According to r²SCAN, tetragonal Ga3Mg4Zn (No. 123) has an electrons per atom (filled shells, Zn 3d) of 10, a band centre from the Fermi level (filled shells, Zn 3d) of -7.70 eV, an electrons per atom (filled shells, Ga 4s) of 1.6, a band centre from the Fermi level (filled shells, Ga 4s) of -6.10 eV, an electrons per atom (filled shells, Ga 4p) of 3.0 and a band centre from the Fermi level (filled shells, Ga 4p) of -3.01 eV.

At the r²SCAN level, orthorhombic GdNiSi2 (No. 63) shows an electrons per atom (filled shells, Gd 5d) of 2.4, a band centre from the Fermi level (filled shells, Gd 5d) of -2.96 eV, an electrons per atom (filled shells, Gd 4f) of 7.1, a band centre from the Fermi level (filled shells, Gd 4f) of -5.03 eV, an electrons per atom (filled shells, Ni 3d) of 8.9 and a band centre from the Fermi level (filled shells, Ni 3d) of -2.64 eV.

According to r²SCAN, tetragonal BaGaPd2Sb (No. 129) has an electrons per atom (filled shells, Ba 5p) of 6.0, a band centre from the Fermi level (filled shells, Ba 5p) of -13.31 eV, an electrons per atom (filled shells, Pd 4d) of 9.4, a band centre from the Fermi level (filled shells, Pd 4d) of -3.08 eV, an electrons per atom (filled shells, Ga 4s) of 1.4 and a band centre from the Fermi level (filled shells, Ga 4s) of -6.24 eV.

According to r2SCAN+rVV10, C6H6AgNO4 (P21/c) has an electrons per atom (filled shells, N 2p) of 2.1, a band centre from the valence band top (filled shells, N 2p) of -7.12 eV, an electrons per atom (filled shells, H 1s) of 0.5 and a band centre from the valence band top (filled shells, H 1s) of -6.60 eV.

According to r²SCAN, La3MgP2N6 (P-3m1) has an electrons per atom (filled shells, N 2p) of 4.2 and a band centre from the Fermi level (filled shells, N 2p) of -3.16 eV.

At the r²SCAN level, orthorhombic BiCLa4Sn (No. 63) shows an electrons per atom (filled shells, La 5d) of 1.9, an electrons per atom (filled shells, La 4f) of 0.2, a band centre from the Fermi level (filled shells, La 4f) of -1.62 eV, an electrons per atom (filled shells, Sn 5s) of 1.4, a band centre from the Fermi level (filled shells, Sn 5s) of -7.01 eV and an electrons per atom (filled shells, Sn 5p) of 3.1.

According to r²SCAN, HP2-silicon(IV) sulfide has an electrons per atom (filled shells, Si 3p) of 2.2, an electrons per atom (filled shells, S 3p) of 4.6 and a band centre from the valence band top (filled shells, S 3p) of -2.24 eV.

According to r²SCAN, hexagonal AlGeTi6 (No. 187) has an electrons per atom (filled shells, Ti 3d) of 3.0, a band centre from the Fermi level (filled shells, Ti 3d) of -1.43 eV, an electrons per atom (filled shells, Al 3p) of 2.7, a band centre from the Fermi level (filled shells, Al 3p) of -2.54 eV, an electrons per atom (filled shells, Ge 4s) of 1.4 and a band centre from the Fermi level (filled shells, Ge 4s) of -9.42 eV.